With r²SCAN, we obtain for NiCuAl(010) (space group Cm) (d_slab = 5.5 Å) (remark: doubtful: it includes the strain energy of another functional's geometry) a surface formation energy of 1.80 J/m2.
Calculations on the (11-20) surface of Cs6O2ICl (space group P-6m2) (8.1 Å film) with HSE06@PBE yield a calculated Eg^dir of 2.754 eV.